Simulation summary

CsCr5Se8 (Immm) by r2SCAN meta-GGA → net magnetic moment μ 0.00 μB per atom
Cr2Re2Mn (I4/mmm) by DFT (PBE) → net magnetic moment μ 0.00 μB per atom